* (110)-oriented SrTiO<sub>3</sub>/CaTiO<sub>3</sub> perovskite superlattice, 3 and 1 cation planes in turn, stress-free, space group Pnc2, pseudocubic axes a ≤ b, single domain at 0 K and fixed strain: r²SCAN+rVV10 with PBEsol's Born charges and ε∞ (remark: this method missed its lab check; a very soft mode makes the permittivity uncertain normal to the layers; the cell is polar, so this may be a frozen ferroelectric's response; omits the quantum motion that keeps real SrTiO3 non-polar) lowest principal static permittivity 92.6, middle principal static permittivity 374, highest principal static permittivity 474
* SrTiO<sub>3</sub> (perovskite, 8 f.u. cell, 4 Ba in place of Sr, 4 Hf in place of Ti), one SQS realization, stress-free, space group Cc, pseudocubic lattice axes a ≤ b ≤ c, monodomain at 0 K, mechanically clamped: LDA (remark: the same calculation in r2SCAN+rVV10 missed its lab check; the cell is polar, so this may be a frozen ferroelectric's response; omits the quantum motion that keeps real SrTiO3 non-polar) lowest principal static permittivity 46.5, middle principal static permittivity 48.9, highest principal static permittivity 65.6
* (La, Na) co-doped SrHfO<sub>3</sub> perovskite (1 La and 1 Na on Sr sites per 8 f.u.), lowest-energy configuration found, zero stress, space group Pm, pseudocubic axes a ≤ b ≤ c, single-domain response at 0 K and constant strain: GGA-PBEsol (remark: the same calculation in r2SCAN+rVV10 missed its lab check) lowest principal static permittivity 27.3, middle principal static permittivity 29.8, highest principal static permittivity 32.8
* Ruddlesden-Popper Sr<sub>5</sub>Ti<sub>4</sub>O<sub>13</sub> with 2 Al on Ti sites and 1 O vacancy per 2 formula units, lowest-energy ordering found, zero-stress cell, space group C2, in-plane axes of the ideal RP cell labeled a ≤ b, single domain at 0 K under fixed strain: r²SCAN+rVV10 with PBEsol's Born charges and ε∞ (remark: this method missed its lab check; the cell is polar, so this may be a frozen ferroelectric's response) lowest principal static permittivity 30.5, middle principal static permittivity 88.4, highest principal static permittivity 89.8